Computed values

gaseous AlH(nPr)⁻, singlet, anion of: hydrido(propyl)aluminium; ωB97X-D3(BJ); Al(center)–H(ligand) distance 1.698 angstrom; Al(center)–C(ligand) distance 2.055 angstrom; C–Al–H interatomic angle 95 deg
gaseous AlH2(NHtBu), name: (tert-butylamido)dihydridoaluminium; ωB97X-D3(BJ); Al(center)–H(ligand) distance 1.586 angstrom; Al-N internuclear distance 1.770 angstrom; bond angle ∠(H–Al–H) 123 deg; smallest H–Al–N bond angle 115 deg; ∠(H–Al–N)_max 123 deg
reactant complex (RC) for the insertion reaction AlH(CH3)2 + SiH2 → Al(SiH3)(CH3)2 in the gas phase, singlet; ωB97X-D3(BJ); aluminum–hydrogen distance for the bond that the reaction cleaves 1.58 angstrom; Mayer bond order for the aluminum–hydrogen bond that undergoes cleavage in the reaction 0.96; Al-Si internuclear distance for the bond formed in going from reactants to products 2.53 angstrom; MBO of the Al–Si bond that forms in the reaction 0.44; Si-H internuclear distance for the bond formed in going from reactants to products 3.49 angstrom; MBO of the Si–H bond that forms in the reaction 0.00
complex between the products Al(CH3)2 and OH of the gas-phase AlH(CH3)2 + O abstraction reaction, triplet; ωB97X-D3(BJ); aluminum–hydrogen distance for the bond that the reaction cleaves 2.38 angstrom; Mayer bond order for the aluminum–hydrogen bond that undergoes cleavage in the reaction 0.04; O-H internuclear distance for the bond formed in going from reactants to products 0.96 angstrom; MBO of the O–H bond that forms in the reaction 0.95
gaseous AlH2(NEtMe); PBE0-D3(BJ); d(Al-H), centre to ligand 1.583 angstrom; d(Al-N), centre to ligand 1.771 angstrom; intrinsic atomic orbital charge on the central Al 0.81 e; q_Bader(Al), central atom 2.27 e
gaseous AlH(NEtMe), name: (ethylmethylamido)hydridoaluminium; ωB97X-D3(BJ); Al(center)–H(ligand) distance 1.609 angstrom; Al-N internuclear distance 1.787 angstrom; H–Al–N interatomic angle 113 deg
gaseous AlHFCl⁻, doublet, anion of: chlorofluorohydridoaluminium; ωB97X-D3(BJ); Al-H internuclear distance 1.627 angstrom; Al-F internuclear distance 1.711 angstrom; Al-Cl internuclear distance 2.228 angstrom; Cl–Al–F interatomic angle 107 deg; Cl–Al–H interatomic angle 107 deg; F–Al–H interatomic angle 110 deg
gaseous AlHPh⁻, singlet, anion of: hydrido(phenyl)aluminium; ωB97X-D3(BJ); Al(center)–H(ligand) distance 1.696 angstrom; Al(center)–C(ligand) distance 2.064 angstrom; C–Al–H interatomic angle 94 deg
gaseous [AlH2(NEt2)]2; PBE0-D3(BJ); d(Al-H), centre to ligand 1.593 angstrom; d(Al-N), centre to ligand 1.962 angstrom; intrinsic atomic orbital charge on the central Al 0.74 e; q_Bader(Al), central atom 2.33 e; M–M distance, where M is the central atom 2.770 angstrom
gaseous AlH2(NEt2)⁺, doublet, cation of: (diethylamido)dihydridoaluminium; ωB97X-D3(BJ); Al(center)–H(ligand) distance 1.560 angstrom; Al-N internuclear distance 1.926 angstrom; bond angle ∠(H–Al–H) 139 deg; H–Al–N interatomic angle 111 deg
gaseous [AlH2(OtBu)]2; PBE0-D3(BJ); d(Al-H), centre to ligand 1.589 angstrom; d(Al-O), centre to ligand 1.843 angstrom; intrinsic atomic orbital charge on the central Al 0.87 e; q_Bader(Al), central atom 2.37 e; M–M distance, where M is the central atom 2.803 angstrom
gaseous AlH(SiMe3)⁻, singlet, anion of: hydrido(trimethylsilyl)aluminium; ωB97X-D3(BJ); Al(center)–H(ligand) distance 1.690 angstrom; Al-Si internuclear distance 2.530 angstrom; H–Al–Si interatomic angle 88 deg
gaseous AlH2(SiMe3)⁺, doublet, cation of: dihydrido(trimethylsilyl)aluminium; ωB97X-D3(BJ); Al(center)–H(ligand) distance 1.563 angstrom; Al-Si internuclear distance 2.544 angstrom; bond angle ∠(H–Al–H) 142 deg; smallest H–Al–Si bond angle 108 deg; ∠(H–Al–Si)_max 110 deg
transition state of the gas-phase ligand exchange WH2Cp2 + AlCl3 → WHCp2Cl + AlHCl2, singlet path; ωB97X-D3(BJ); Al···H separation in the nascent bond 1.59 angstrom; Mayer bond index for the forming Al-H bond 0.68
gaseous AlH3(thf), name: trihydrido(tetrahydrofuran)aluminium; ωB97X-D3(BJ); Al(center)–H(ligand) distance 1.600 angstrom; Al-O internuclear distance 1.964 angstrom; smallest H–Al–H bond angle 117 deg; widest H–Al–H angle 119 deg; smallest H–Al–O bond angle 99 deg; ∠(H–Al–O)_max 100 deg
the reactant complex of the gas-phase ligand exchange SiHCl3 + Al(C2H5)3 → SiCl3CH2CH3 + AlH(C2H5)2, singlet; ωB97X-D3(BJ); Al-H internuclear distance for the bond formed in going from reactants to products 3.26 angstrom; MBO of the Al–H bond that forms in the reaction 0.00
gaseous AlH3, name: aluminium trihydride; ωB97X-D3(BJ); Al(center)–H(ligand) distance 1.583 angstrom; bond angle ∠(H–Al–H) 120 deg
gaseous AlHI2; PBE0-D3(BJ); d(Al-H), centre to ligand 1.568 angstrom; d(Al-I), centre to ligand 2.459 angstrom; intrinsic atomic orbital charge on the central Al 0.57 e; q_Bader(Al), central atom 2.17 e
gaseous [AlHMe2]2; PBE0-D3(BJ); d(Al-H), centre to ligand 1.747 angstrom; d(Al-C), centre to ligand 1.951 angstrom; intrinsic atomic orbital charge on the central Al 0.96 e; q_Bader(Al), central atom 2.30 e; M–M distance, where M is the central atom 2.612 angstrom
AlH(CH3)2 + Zn(C2H5)2 → Al(C2H5)(CH3)2 + ZnH(C2H5) (gas-phase ligand exchange); ωB97X-D3(BJ); length of the reacting Al–H bond in the first reactant 1.59 angstrom; Mayer bond index for the Al-H bond that reacts in the first reactant 0.94; q_Hirshfeld(Al) in the first reactant 0.55 e; bond distance d(Zn–C) (reactant 2, reacting bond) 1.96 angstrom; Mayer bond order of the reacting Zn-C bond in the second reactant 0.97; q(Zn) (Hirshfeld, second reactant) 0.48 e
reactant complex of the gas-phase ligand exchange SiH(N(CH3)2)3 + Al(CH3)3 → Si(CH3)(N(CH3)2)3 + AlH(CH3)2, singlet; ωB97X-D3(BJ); Al-H internuclear distance for the bond formed in going from reactants to products 3.40 angstrom; MBO of the Al–H bond that forms in the reaction 0.00
formation of Al(SiHF2)(CH3)2 from AlH(CH3)2 and SiF2 via gas-phase insertion; ωB97X-D3(BJ); length of the reacting Al–H bond in the first reactant 1.59 angstrom; Mayer bond index for the Al-H bond that reacts in the first reactant 0.94; q_Hirshfeld(Al) in the first reactant 0.55 e
gaseous AlH2(AsH3), name: (arsine)dihydridoaluminium; ωB97X-D3(BJ); Al(center)–H(ligand) distance 1.598 angstrom; Al-As internuclear distance 2.568 angstrom; As–Al–H interatomic angle 98 deg; bond angle ∠(H–Al–H) 120 deg